Computed values

V_O with 2 added H near the m-HfO<sub>2</sub>(001)/a-SiO<sub>2</sub> interface, at a depth of 0.2 Å in monoclinic HfO<sub>2</sub> from interface 1 by DFT-r2SCAN (remark: one site in one model; not checked against measurements) -> binding energy of 2 H relative to free atoms (positive = bound), in charge state 0 before and after 5.61 eV, binding energy of 2 H relative to free atoms (positive = bound), in charge state -1 before and after 5.63 eV, binding energy (positive if bound) relative to 2 free H atoms (Fermi level at the CBM of monoclinic HfO2) 6.09 eV
missing O atom with 2 H atoms added, near the boundary of amorphous Hf<sub>0.5</sub>Zr<sub>0.5</sub>O<sub>2</sub> on amorphous SiO<sub>2</sub>, a-Hf<sub>0.5</sub>Zr<sub>0.5</sub>O<sub>2</sub> side of interface 1, d = 1.2 Å by DFT-r2SCAN (remark: one site in one model; not checked against measurements) -> total energy gain from adding 2 free H atoms, with the Fermi level at the bottom of the conduction band of amorphous Hf<sub>0.5</sub>Zr<sub>0.5</sub>O<sub>2</sub> 3.00 eV
Ge vacancy with added 2 H near the interface of pseudomorphic Si0.5Ge0.5 on Si(001), distance from interface 1 into the Si<sub>0.5</sub>Ge<sub>0.5</sub>: 3.5 Å by DFT-HSE06 (remark: one site in one model; not checked against measurements) -> binding energy of 2 H relative to free atoms (positive = bound), in charge state -1 before and after 5.73 eV, binding energy of 2 H relative to free atoms (positive = bound), in charge state -2 before and after 5.39 eV, dissociation energy into 2 free H atoms, Fermi level at midgap of Si<sub>0.5</sub>Ge<sub>0.5</sub> 5.80 eV, binding energy of 2 H atoms with respect to free atoms, positive for bound, Fermi level at the Si<sub>0.5</sub>Ge<sub>0.5</sub> conduction-band edge 5.41 eV
V_N–2H complex near the interface of Si<sub>3</sub>N<sub>4</sub> on the polar Al<sub>0.25</sub>Ga<sub>0.75</sub>N faces, 1.2 Å into amorphous Si<sub>3</sub>N<sub>4</sub> from interface 1 (metal-polar Al<sub>0.25</sub>Ga<sub>0.75</sub>N(0001)/Si<sub>3</sub>N<sub>4</sub>) by DFT-r2SCAN (remark: one site in one model; not checked against measurements) -> binding energy of 2 H relative to free atoms (positive = bound), in charge state +2 before and after 5.69 eV, binding energy of 2 H relative to free atoms (positive = bound), in charge state +1 before and after 5.49 eV, binding energy of 2 H relative to free atoms (positive = bound), in charge state 0 before and after 4.48 eV, binding energy of 2 H relative to free atoms (positive = bound), in charge state -1 before and after 4.61 eV, dissociation energy into 2 free H atoms, Fermi level at midgap of Al<sub>0.25</sub>Ga<sub>0.75</sub>N 5.49 eV, binding energy of 2 H atoms with respect to free atoms, positive for bound, Fermi level at the Al<sub>0.25</sub>Ga<sub>0.75</sub>N conduction-band edge 4.61 eV
a C vacancy with added 2 H near the interface of SiO2 on the polar faces of 4H-SiC, 3.8 Å into the 4H-SiC from interface 1, the Si face, (0001), of 4H-SiC against SiO2 by HISS (remark: one site in one model; not checked against measurements) -> binding energy (positive if bound) relative to 2 free H atoms (Fermi level at mid-gap of 4H-SiC) 5.03 eV, binding energy (positive if bound) relative to 2 free H atoms (Fermi level at the CBM of 4H-SiC) 4.36 eV